Q: What does optB88-vdW//rev-vdW-DF2 give for RuO4* dissociation to RuO3* + O* on NH/Ru(0001) with 7.9 NH species/nm² (lateral cell area: 1.02 nm²) (remark: the same calculation in rev-vdW-DF2 missed its lab check on clean surfaces' barriers; the layer rearranges into a higher form than its reference, and a lower one may exist; the top lies below the separated reactants or products)?
A: The apparent activation barrier, referenced to the gas-phase reactant is -3.51 eV.

Q: What does DFT-r2SCAN give for PdSi(010) surface (MnP prototype) with one carbon adatom per simulation cell (A = 137 Å² per surface cell) (remark: not checked against measurements)?
A: The k∥-conserving fraction of electron reflection is 0.56 and the fraction of electrons reflected into a different band is 0.54.

Q: What does DFT-PBEsol give for the band of the Al-N stretch of NH2 bonded to Al (mixed with the motion of the slab's own bonds; one mode per cell) at the reacting site after the step N-H* + Hf(NEtMe)4 → N-Hf(NEtMe)3* + HNEtMe on AlN(10-10), with one NH2 on each top Al and one H on each top N (0.9 nm² cell) (remark: the product may have lower forms)?
A: The harmonic vibrational frequency is 700 1/cm.

Task: estimate the DFT-r2SCAN result for Cu on Mg's site in MgAl2O4 spinel [Fd-3m].
Answer: r_min(Cu–O), charge state q = +2 1.87 Å, magnitude of the Cu displacement from its lattice site for defect charge +2 0.01 Å, r_min(Cu–O), charge state q = +1 1.89 Å, magnitude of the Cu displacement from its lattice site for defect charge +1 0.05 Å, r_min(Cu–O), charge state q = 0 1.93 Å and magnitude of the Cu displacement from its lattice site for defect charge 0 0.01 Å

Task: estimate the DFT-HSE06 result for N-doped tetragonal (P42/nmc) HfO2 with N on 9.38% of anion sites and charge-compensating O vacancies on 4.69% of O sites (variable-cell relaxation to zero stress, Hf32O55N6 supercell) (remark: not checked against measurements; the tetragonal cell is distorted, and is tetragonal only on average).
Answer: shortest pseudocubic lattice parameter 5.073 Å, pseudocubic lattice parameter bpc, with apc ≤ bpc ≤ cpc 5.076 Å and longest pseudocubic lattice parameter 5.136 Å

Task: estimate the RPA+rSE@PBEsol//r²SCAN+rVV10 result for atomic O adsorbed on fluorinated monoclinic HfO2(-111), with 18.3 F per nm² (surface concentration 0.76E14 cm-2) (remark: not checked against measurements; the surface is metastable, as it has a lower form; a bond of the surface opens).
Answer: adsorption energy, defined as E(adsorbate/surface) − E(surface) − E(free adsorbate) -1.61 eV

Q: What does DD-RSH-CAM give for a W_i center in disilicon dinitride oxide [Cmc21] (remark: a lower state may be missing; spin-orbit coupling matters here, and is left out; less sure for a partly filled d or f shell; the carriers may be the host's own; a charge may not be stable; the host's gap may be too wide; this method missed its lab check)?
A: The (-3/-4) thermodynamic transition level above the valence band edge is 7.66 eV and the (-3/-4) thermodynamic transition level below the conduction band edge is 0.45 eV.

Task: estimate the DFT-HSE06 result for an O atom (bonded to 4 Al at 1.85 to 1.93 Å; 5.6 Å into the amorphous Al2O3 from the interface) in a stack of Al2O3 on arsenic-terminated (001) In0.5Ga0.5As (remark: one small model of the interface; the alloy is an ordered stand-in).
Answer: ground-state O partial charge from intrinsic atomic orbitals -0.88 e

Task: estimate the RPBE//r²SCAN+rVV10 result for the removal of one surface atom as Al(g) on initially bare Al(111), after adsorbing 4.8 N per nm² (0.83 nm² cell) (remark: not checked against measurements; a rebuilt layer, which a real surface needn't reach; an upper bound).
Answer: lowest-energy removal cost among the sites examined, any ligands taken off the surface 3.63 eV

Q: What does r²SCAN+rVV10 give for the etch step (*N)SiF3 + H2O(g) → *NH + SiF3(OH)(g) (H2O breaking the last Si-N back bond; once the site has reacted with 2 HF) on amorphous Si3N4 with 4.3 F and 4.3 NH per nm² (at the Si that starts bonded to F at 1.57, F at 1.57, F at 1.58 and N at 1.68 Å, whose 1.68 Å bond breaks, 1.16 nm² cell) (remark: its edge-sharing tetrahedra may be unusually reactive; one patch of a glass that a learned potential made; one site of one small amorphous model; the reference surface relaxed to a lower form; the surface is metastable, as it has a lower form)?
A: The zero-point contribution to ΔE_rxn from separated reactants to separated products is 0.03 eV.

Q: What does DD-RSH-CAM give for interstitial Mn in MgO [Fm-3m]?
A: The r_min(Mn–O), charge state q = +3 is 1.84 Å, the r_min(Mn–O), charge state q = +2 is 1.84 Å, the r_min(Mn–O), charge state q = +1 is 1.84 Å and the r_min(Mn–O), charge state q = 0 is 1.84 Å.

Task: estimate the ωB97M-V//ωB97X-D3(BJ) result for the gas-phase ion-pair formation e⁻ + PhNO2 → Ph⁺ + NO2⁻ + e⁻ (parent molecule: nitrobenzene) (remark: not checked against measurements).
Answer: 0 K thermochemical threshold energy 8.98 eV